Computed values

CsRbK2Ca4Sb4 (space group I4mm, #107) / DFT (LDA) (remark: doubtful: it includes the strain energy of another functional's geometry) / excess enthalpy over a mechanical mixture of P4mm RbKCa2Sb2 and P4mm CsKCa2Sb2: 0.333 meV per atom